Calculated properties

- HgCd3Te4 (space group P-4m2, No. 115): r2SCAN (remark: signs depend on the cell's orientation) frequency-doubling coefficient d31 -139 pm/V
- SrZrSi2O7 (space group C2, No. 5): r2SCAN (remark: signs depend on the cell's orientation) frequency-doubling coefficient d22 -1.74 pm/V, frequency-doubling coefficient d14 -1.46 pm/V, frequency-doubling coefficient d23 0.74 pm/V, frequency-doubling coefficient d16 0.30 pm/V
- 8H-silicon carbide: r2SCAN (remark: signs depend on the cell's orientation) frequency-doubling coefficient d33 11.2 pm/V, frequency-doubling coefficient d31 -5.65 pm/V
- Zn4B6O13 (space group I-43m, No. 217): r2SCAN (remark: signs depend on the cell's orientation) frequency-doubling coefficient d14 0.85 pm/V
- WMo2S6 (space group P-6m2, No. 187): r2SCAN (remark: signs depend on the cell's orientation) frequency-doubling coefficient d22 -6.67 pm/V
- chalcopyrite InGaP2: r2SCAN (remark: signs depend on the cell's orientation) frequency-doubling coefficient d14 59.0 pm/V
- Ag3NbTe4 (space group P-43m, No. 215): r2SCAN (remark: signs depend on the cell's orientation) frequency-doubling coefficient d14 -10.9 pm/V
- zirconium tungsten molybdate (space group P3m1, No. 156): r2SCAN (remark: signs depend on the cell's orientation) frequency-doubling coefficient d33 0.65 pm/V, frequency-doubling coefficient d22 -0.29 pm/V, frequency-doubling coefficient d31 0.01 pm/V
- CsDySiS4 (space group P212121): r2SCAN (remark: signs depend on the cell's orientation) frequency-doubling coefficient d14 -0.71 pm/V
- Tl2ZnI4 (space group P21, No. 4): r2SCAN (remark: signs depend on the cell's orientation) frequency-doubling coefficient d22 -9.77 pm/V, frequency-doubling coefficient d23 4.26 pm/V, frequency-doubling coefficient d16 2.07 pm/V, frequency-doubling coefficient d14 -0.28 pm/V
- Ge3Si13 (space group P1, No. 1): r2SCAN (remark: signs depend on the cell's orientation) frequency-doubling coefficient d33 -0.51 pm/V, frequency-doubling coefficient d22 -0.48 pm/V, frequency-doubling coefficient d16 -0.24 pm/V, frequency-doubling coefficient d31 -0.10 pm/V, frequency-doubling coefficient d23 -0.09 pm/V, frequency-doubling coefficient d14 -0.08 pm/V
- yttrium scandate (space group P63cm, No. 185): r2SCAN (remark: signs depend on the cell's orientation) frequency-doubling coefficient d33 0.85 pm/V, frequency-doubling coefficient d31 -0.38 pm/V
- ZnGa2GeN4 (space group I-42m, No. 121): r2SCAN (remark: signs depend on the cell's orientation) frequency-doubling coefficient d14 -5.16 pm/V
- BaBi(SeO3)2Cl (space group Cmc21): r2SCAN (remark: signs depend on the cell's orientation) frequency-doubling coefficient d33 6.56 pm/V, frequency-doubling coefficient d32 -1.87 pm/V, frequency-doubling coefficient d31 -1.64 pm/V
- SrSnN2 (space group I-42d, No. 122): r2SCAN (remark: signs depend on the cell's orientation) frequency-doubling coefficient d14 9.71 pm/V
- Cd4SeS3 (space group R3m, No. 160): r2SCAN (remark: signs depend on the cell's orientation) frequency-doubling coefficient d33 22.5 pm/V, frequency-doubling coefficient d22 14.9 pm/V, frequency-doubling coefficient d31 -9.10 pm/V
- SiO2 (space group I-43m): r2SCAN (remark: signs depend on the cell's orientation) frequency-doubling coefficient d14 0.23 pm/V
- MgZnO2 (space group P3m1, No. 156): r2SCAN (remark: signs depend on the cell's orientation) frequency-doubling coefficient d33 -2.65 pm/V, frequency-doubling coefficient d22 -1.96 pm/V, frequency-doubling coefficient d31 1.48 pm/V
- cadmium sulfide (space group P63mc, No. 186): r2SCAN (remark: signs depend on the cell's orientation) frequency-doubling coefficient d33 14.5 pm/V, frequency-doubling coefficient d31 -7.68 pm/V
- Zn4TeSe3 (space group R3m): r2SCAN (remark: signs depend on the cell's orientation) frequency-doubling coefficient d33 35.6 pm/V, frequency-doubling coefficient d22 22.9 pm/V, frequency-doubling coefficient d31 -14.8 pm/V
- Li4Ta3NbO12 (space group R3, No. 146): r2SCAN (remark: signs depend on the cell's orientation) frequency-doubling coefficient d33 16.4 pm/V, frequency-doubling coefficient d31 3.45 pm/V, frequency-doubling coefficient d11 -0.22 pm/V, frequency-doubling coefficient d22 0.17 pm/V
- K3Nb3O6(BO3)2 (space group P31m, No. 157): r2SCAN (remark: signs depend on the cell's orientation) frequency-doubling coefficient d33 16.8 pm/V, frequency-doubling coefficient d31 3.48 pm/V, frequency-doubling coefficient d11 1.97 pm/V
- Lu5Y11O24 (space group P1, No. 1): r2SCAN (remark: signs depend on the cell's orientation) frequency-doubling coefficient d11 -0.14 pm/V, frequency-doubling coefficient d13 0.08 pm/V, frequency-doubling coefficient d12 0.08 pm/V, frequency-doubling coefficient d33 -0.01 pm/V, frequency-doubling coefficient d23 0.01 pm/V, frequency-doubling coefficient d32 0.01 pm/V
- AgInTeS (space group I212121, No. 24): r2SCAN (remark: signs depend on the cell's orientation) frequency-doubling coefficient d14 43.6 pm/V